Computed values

Calculations on hafnium-site yttrium in ferroelectric orthorhombic HfO2 (charge 0, spin 1/2, about C1 symmetry, nucleus: O with 3 Hf at 2.05 to 2.15 Å, 2.71 Å from the atom with the most spin) with r²SCAN on HSE06 geometries (remark: a lower, rearranged state exists; the defect's images may have set the spin's place; the electron may be partly the host's own) yield a ¹⁷O CQ of 0.90 MHz and a N↑ − N↓ in the atom's Voronoi cell of 0.054 electrons.
With RPBE//rev-vdW-DF2, we obtain for H2O2* → OOH* + H* on Ir(111) already carrying 2.9 × 10¹⁴ CH2CHCH2/cm² (surface cell area 1.03 nm²) (remark: it binds differently on the clean surface) a transition-state destabilisation relative to the clean surface, both energies referenced to the gas (positive = less stable) of 0.52 eV.
With r²SCAN on HSE06 geometries, we obtain for the aluminum–nitrogen complex (Al_Ti–N_O) in anatase (O2Ti) (Q = +1, S = 1/2, point group ~Cs) a total spin population on the Al atoms of 0.00 electrons, a total spin population on the N atoms of 0.63 electrons, a total spin population on the O atoms of 0.35 electrons and a total spin population on the Ti atoms of 0.03 electrons.
With rev-vdW-DF2, we obtain for SiO2(101)-supported Cu_5 (α-cristobalite phase, 2.4 –OSiMe3 and 2.4 –OH per nm² of surface) (lowest-energy isomer identified, without surface reaction) (remark: the same calculation in r2SCAN+rVV10 missed its lab check; may include a change of the surface itself; an atom lies within the surface; a cluster changed between flat and heaped in this method; the flat form isn't level) an excess energy per atom relative to the bulk metal of 1.68 eV and a cohesive energy per atom of the adsorbed cluster, including its bonding to the surface, vs. free atoms (positive = bound) of 1.92 eV.
With transition-state theory on RPBE with PBEsol's prefactor, we obtain for a single Al adatom on Al(111) with 25% of the surface-layer atoms replaced by Mo (remark: not checked against measurements; the added element's arrangement is assumed) an adatom hop rate per path along the easy diffusion direction at 25 °C of 60000 s⁻¹, an adatom hop rate per path along the easy diffusion direction at 100 °C of 2.2e+06 s⁻¹, an adatom hop rate per path along the easy diffusion direction at 250 °C of 1.3e+08 s⁻¹ and an adatom hop rate per path along the easy diffusion direction at 400 °C of 1.2e+09 s⁻¹.
Calculations on H interstitial in amorphous In-Ga-O (In:Ga = 1:2) (model 7 (180 atoms/cell)) with r²SCAN + transition-state theory (remark: a learned potential made the glass; the activation energy is too high, to judge by measurements) yield a log10 D (cm²/s) at 100 °C, q = +1 of -19.7, a log10 D (cm²/s) at 200 °C, q = +1 of -16.0, a log10 D (cm²/s) at 300 °C, q = +1 of -13.5 and a log10 D (cm²/s) at 400 °C, q = +1 of -11.8.
With r²SCAN+rVV10, we obtain for the band of the antisymmetric C-H stretch of CH3 bonded to N (the higher in wavenumber of 2 such; 5 modes per cell) at the reacting site after the step O-H* + Hf(NMe2)4 → O-Hf(NMe2)3* + HNMe2 on AlN(10-10) passivated with one OH group on every outermost Al and one H atom on every outermost N (cell area 0.9 nm²) (remark: noisy force constants; the product may have lower forms) an axial component of the bond's Cartesian interatomic force constant of 28.9 eV/Å².
Calculations on hydrogen interstitial close to the amorphous Al2O3/amorphous Si3N4 interface (distance to interface 2 = 1.1 Å, in a-Si3N4, CN(O) = 1 at q = +1, CN(Al) = 1 and CN(Si) = 1 at q = -1) with TASK (remark: one site in one model; shallow levels aren't counted; its depth differs with its charge) yield a stable charge state at the VBM of amorphous Si3N4 of 1 e and a charge state of lowest formation energy at the conduction band minimum of amorphous Si3N4 of -1 e.
With r²SCAN, we obtain for an O atom (bonded to 3 In and 1 Ga at 1.88 to 2.29 Å) in non-crystalline In–Ga–Zn oxide with [In]:[Ga]:[Zn] = 2:1:3 (sample 5, generated by quenching, no defect introduced) (remark: such values missed their lab check; a learned potential made the glass; the sign means little, as η is near 1) a nuclear quadrupole coupling constant C_Q of ¹⁷O of -3.37 MHz and an EFG asymmetry parameter η of 0.96.
With r²SCAN+rVV10, we obtain for the reaction O-H* + O-AlH2(NEtMe2)* → (O)2AlH(NEtMe2)* + H2 (later ligand exchange; following O-H* + AlH3(NEtMe2) → O-AlH2(NEtMe2)* + H2; the grafted Al is bonded to one O and one OH of the surface) on hydroxylated Al2O3(0001) of the α phase, with 15.3 bridging OH groups per nm² (1.37 nm² supercell) (remark: this method missed its lab check on barriers) an activation energy of 0.53 eV.
Calculations on (2×1) Si(100) with Br on every dimer atom, one each, after 3.4 nm⁻² of the Br is displaced by F (1.18 nm² surface cell) with r²SCAN+rVV10 (remark: this method missed its lab check on level shifts) yield a change in vacuum level on surface modification, aligned to the potential in the slab interior of 0.30 eV.
Calculations on aqueous [Sb(H2PO4)2(OH)(H2O)] (seesaw, singlet, ligand bound by 2 phosphoryl O, protonated at phosphoryl O ×4; ligand, in any protonation state: phosphate) with B3LYP-D4/C-PCM with no outer waters yield a shortest Sb–O(phosphoryl) bond length of 2.067 Å, a longest Sb–O_phosphoryl bond length of 2.101 Å, an antimony–hydroxide bond length of 2.022 Å and a Sb–O(H2O) bond length of 2.502 Å.
Calculations on the reaction CH3* + H* → CH4(g) (recombinative desorption) at two bonded surface atoms (Ga-CH3 and N-H) on otherwise unpassivated GaAs(110) surface (1.35 nm² surface cell) with HSE06-D3(BJ)//r²SCAN+rVV10 (remark: r2SCAN+rVV10 missed its lab check on barriers) yield an activation energy of 2.09 eV and a reverse reaction barrier relative to the adsorbed product state of 1.33 eV.
Calculations on the reaction Ti(CH3)2Cp2* + H* → Ti(CH3)Cp2* + CH4* on Si/Ti-terminated Ti5Si3(0001) with harmonic transition-state theory on RPBE//rev-vdW-DF2 (remark: the program warned about an electronic state; an adsorbate's ring lies on the surface, and has nearly left its metal) yield a log10 of the reverse rate coefficient in s⁻¹ per surface site at 300 °C, for unit coverages of the reacting species of -6.7.
With r²SCAN+rVV10, we obtain for isolated Pt(ads) at step B (triangular microfacet) of Co(0001) (remark: this method missed its lab check on barriers; the adatom is metastable, as it's lower once it enters or rearranges the surface) a migration barrier on the upper terrace, by hopping of 0.045 eV, an Ea for hopping along the step foot of 0.433 eV, an E_hop for descent over the step (from the upper edge) of 0.748 eV and a saddle-point energy for hopping down the step relative to the terrace-diffusion saddle point of 0.513 eV.
Calculations on wurtzite GaN alloyed with Be and Hf at 16.7% and 16.7% of the cation sites, respectively (no applied stress, one SQS realization with cell contents Ga32Be8Hf8N48) with HSE06 (remark: not checked against measurements) yield a thickness coupling coefficient kt² of 9.2 %.
Calculations on the dissociation of adsorbed Al(C2H5)Cl into adsorbed Al(C2H5) and Cl on the Al/Ru-terminated RuAl(110) surface with rev-vdW-DF2 yield an Al-Cl bond length in the transition state (breaking bond) of 2.61 Å, a magnitude of the imaginary frequency at the transition state in the rigid-slab approximation of 88 cm-1, a q_Bader(ads) at the TS of 0.52 e and a ZPE correction to Ea,fwd of 0.02 eV.
Calculations on Co(tmeda)Cl2* + SiH3* -> Co(tmeda)Cl* + SiH3Cl* on the Co/Si-terminated (110) surface of CoSi2 (tmeda: tetramethylethylenediamine) with RPBE//rev-vdW-DF2 (remark: only an estimate, as no saddle converged; further bonds break past the saddle) yield an activation energy Ea (reference: reactants adsorbed separately) of 0.44 eV.
Calculations on an extra Re atom in amorphous MoN (relaxed from the largest voids, mean over sites) with r²SCAN (remark: a learned potential made the glass) yield an atoms-in-molecules (AIM) charge on Re in its relaxed site of 1.05 e, a Bader volume of Re at rest of 13.7 Å³, a local moment on the Re atom at its resting site of 0 μB and a nearest-neighbour distance from Re at its equilibrium position of 1.99 Å.
Calculations on silicon-site silver in β-N4Si3 (P6_3/m, No. 176) (charge -1, spin 1, about Cs symmetry, nucleus: Si with 4 N at 1.64 to 1.75 Å, 3.0 Å from the atom with the most spin, mean of 2 alike) with HSE06 yield a N↑ − N↓ in the atom's Voronoi cell of 0.000 electrons, a s contribution to the site's PAW-sphere spin magnetisation of -0.001 electrons, an integrated p spin density inside the atomic PAW sphere of -0.001 electrons and a d contribution to the site's PAW-sphere spin magnetisation of 0.002 electrons.
Calculations on the aqueous cleavage of the Si-O bond of SiF-O at a corner of the cube Si8O12, whose other corners bear H (a cluster model of SiO2) by water (3 further explicit waters, in pure water, associative path) with PBE0-D3(BJ)/SMD//B3LYP-D4 (remark: this method missed its lab check) yield a free energy ΔG of the reaction intermediate referenced to infinitely separated reactants (adduct, 25 °C) of 51.2 kJ mol⁻¹, a ΔG‡ of TS2 (Si–O scission with 2 H transfers, 25 °C) measured from the separated reactants of 67.5 kJ mol⁻¹ and a Gibbs energy ΔG of the post-reactive complex relative to the reactants at infinite separation (25 °C) of 10.3 kJ mol⁻¹.
Calculations on a surface Ti atom (bonded to 5 N, and to Si of the adsorbate; 0.1 Å below the adsorbate-free surface's top heavy atom) beside reacted SiI4 (split into I3Si (on Ti) and I (on Ti)) on clean TiN(100) (adsorbed at an areal density of 0.86/nm²) with r²SCAN on r²SCAN+rVV10 geometries (remark: other products may be lower) yield an initial-state Bader charge of Ti (no core hole) of 1.79 e and a QTAIM charge of Ti in the presence of the core hole, including the hole's charge of 1.40 e.
Calculations on a C atom (bonded to O and 2 C; one of 2 alike) of intact adsorbed hexafluoroacetylacetone (enol) on fluorinated w-ZnO(10-10), 11.9 F nm⁻² (adsorbed at an areal density of 0.75/nm²) with PBEsol ΔSCF on r²SCAN+rVV10 geometries (remark: its lab check passed, but had no case like this; the surface is metastable, as it has a lower form; at best metastable, as a reacted form is lower; a bond of the surface opens; less sure, as electrons probably drifted into a level that the hole pulls down) yield a C 1s BE (vs. E_vac of the adsorbate-free surface, one-point calibration to experiment) of 294.09 eV.
With r²SCAN+rVV10, we obtain for antipolar orthorhombic (Pbca) HfO2 with Ti on 6.25% of the cation sites (clamped to the polar phase's (111) plane at -2% biaxial strain, in its own lowest orientation, one quasi-random Hf30Ti2O64 cell) (remark: not checked against measurements) a min(apc, bpc, cpc) of 4.941 Å, a length of the middle pseudocubic axis of 4.999 Å and a longest pseudocubic lattice parameter of 5.171 Å.
Calculations on the reaction SiH3CH3* → SiH2CH3* + H* on Si-terminated PtSi(011) (axes b < a < c) precovered with 7.6 F per nm² (1.58 nm² cell) with rev-vdW-DF2 (remark: this method missed its lab check on clean surfaces' barriers; the layer has a lower arrangement that the search missed; the saddle has no imaginary mode on a rigid slab; the surface itself rearranges; counts from the reactant's rearranged layer; the top may be too high, as its layer is in a higher form than the reactant's; may include a further rebuilding of the surface; any barrier to entering the layer is left out) yield a transition-state energy relative to the gas-phase reactant of 0.24 eV.
With B2GP-PLYP-D3(BJ)//ωB97X-D3(BJ), we obtain for the gas-phase dissociative ionization e⁻ + YCp2Br → YCp2 + Br⁺ + 2 e⁻ (remark: not checked against measurements) a minimum energy thermochemically required for the reaction at 0 K of 16.67 eV.
With DD-r²SCAN, we obtain for the calcium–hydrogen complex (Ca_La–H_i) in rhombohedral perovskite AlLaO3 (lowest-energy configuration for each charge state) (remark: rough, as the host's stress is far from linear; the supercell may bias an open shell's anisotropy; not checked against measurements) a lowest eigenvalue of the elastic dipole tensor in charge state +1, with the Fermi level at the VBM (positive for lattice expansion) of -0.9 eV, an elastic dipole P_mid (intermediate eigenvalue, positive for outward expansion of the crystal), charge +1, EF = VBM of 1.4 eV and a maximum principal elastic dipole, charge +1, EF − E_VBM = 0 (positive for expansion) of 7.0 eV.
Calculations on GaAlAs2 (space group P-4m2) with 12.5% of the Ga atoms replaced by Be (1.4×10²¹ cm⁻³) (atomically ordered alloy, neutral dopants on a regular lattice, r2SCAN cell of the dopant-free crystal, SOC off) with HSE06 on r²SCAN geometries (remark: not checked against measurements) yield a shift with doping of the lowest-lying state of the split conduction band minimum (CBM) of 0.055 eV, a Bloch spectral weight of the lowest-lying level of the split CB edge of 50 %, a ΔEC on doping, 2nd-lowest sublevel of the split edge of 0.292 eV and an unfolded spectral weight of the second-lowest component of the split conduction band minimum of 46 %.
Calculations on F2Sr (Fm-3m, No. 225) (cubic fluorite, shear plane (001), shear direction [110], all other σij = 0) with RPBE (remark: past the first instability in r2SCAN) yield a τ_true(γ = 21.9%) of 3.58 GPa, a τ_true(γ = 22.8%) of 3.59 GPa, a τ_true(γ = 24.5%) of 3.56 GPa and a τ_true(γ = 28%) of 3.31 GPa.
With rev-vdW-DF2, we obtain for CH3CHCHC adsorbed on the Al-terminated Ni2Al3(10-11) surface a shortest C-Al distance (adsorbate C, surface Al) of 2.05 Å, a longest C–C bond in the adsorbed species of 1.50 Å and a C-H bond length of the adsorbed species of 1.10 Å.
Calculations on [V(C2O4)(H2O)4]⁺ dissolved in water (octahedral, triplet, ligand bound by 2 carboxyl O; ligand, in any protonation state: oxalate) with B3LYP-D4/C-PCM with no outer waters yield a bond distance between the vanadium centre and the carboxyl O donor atom of 1.967 Å, a shortest V–OH2 bond length of 2.035 Å and a longest V–O(aqua) distance of 2.072 Å.
Calculations on the beryllium–fluorine complex (Be_Si–F_i) in 4H-CSi (lowest-energy configuration for each charge state) with HSE06 (remark: the pair may not be bound; not checked against measurements) yield a ΔEf (q = -3, EF = E_VBM) at a hydrostatic volume change ΔV/V0 = -1.5% of 196 meV, a ΔEf (q = -3, EF = E_VBM) at a hydrostatic volume change ΔV/V0 = +1.5% of -199 meV, a change in defect formation energy at -2% biaxial strain in the (001) plane for charge state -3, with the Fermi level at the VBM of 231 meV, a change in defect formation energy at +2% biaxial strain in the (001) plane for charge state -3, with the Fermi level at the VBM of -789 meV, a strain-induced shift in formation energy for the lowest-energy defect orientation, uniaxial stress along [100], -1% strain, q = -3, EF = E_VBM of -117 meV and a strain-induced shift in formation energy for the lowest-energy defect orientation, uniaxial stress along [100], +1% strain, q = -3, EF = E_VBM of -226 meV.